RPBE run on S on the Cu site at the metastable θ-CuAl2(001) (Al-terminated)‖WC-type TaN(0001) (N-terminated) coincidence interface, 1 solute per 1.08 nm², 3:15 surface unit cell match, twist angle 15°, TaN strain 0.1% and -3.7% (remark: not checked against measurements; an idealized interface, with no sites tried inside the TaN; the clean interface may be only metastable; a lower structure may exist; the solute relaxes over 1 Å off that site) finished: segregation energy from its most stable form, off the lattice sites beside an empty Cu site, in bulk CuAl2 (negative if bound) (most stable site) = -1.43 eV
RPBE run on Cl-for-Cu substitution at the (112)[1-10] symmetric tilt grain boundary in the θ phase CuAl2, one impurity atom per 0.83 nm² (remark: not checked against measurements; the solute relaxes over 1 Å off that site) finished: segregation energy from its most stable form, off the lattice sites beside an empty Cu site, in bulk CuAl2 (negative if bound) (most stable site) = -1.33 eV